{"compound": "freestanding (-111)-oriented monoclinic HfO2 (P21/c) thin film with a thickness of 6 cation layers", "system": "2 Hf of the second cation layer replaced by In, with 1 O vacancy, per 44 Å² cell, no adsorbates", "method": "PBEsol on r²SCAN+rVV10 geometries", "remark": "the same calculation in r2SCAN+rVV10 missed its lab check; includes a move of the O vacancy to the surface", "In dopant segregation energy referenced to the mid-film position, negative for favorable segregation [eV per In]": -0.263}
{"compound": "6-cation-layer rutile (P42/mnm) TiO2(110) slab in vacuum", "system": "2×1 cell, bare, 2 In and 1 V_O per 38 Å² cell with In substituted for Ti, dopants in the outermost cation layer", "method": "LDA on r²SCAN+rVV10 geometries", "remark": "the same calculation in r2SCAN+rVV10 missed its lab check", "In dopant segregation energy referenced to the mid-film position, negative for favorable segregation [eV per In]": -0.494}